crystal; symmetry; theory; result
Zn3Rh4Sc; No. 166; r2SCAN; "real part of the dielectric constant at a wavelength of 633 nm 0.02; imaginary dielectric function ε2(633 nm) 17"
Ti3MgLa4O12; No. 2; r2SCAN+U; "E above hull 2 meV/atom; mass per unit volume 6.11 g/cm^3"
RuBa2O2Se2; No. 12; r2SCAN; energy separation to the next valence band of the same spin 0.14 eV
SnRbI2Br; No. 11; r2SCAN+rVV10; "conduction-band effective mass at 2° from the a axis 0.21 m_e; electron effective mass along [010] 1.4 m_e; electron effective mass at 2° from c* 4.2 m_e"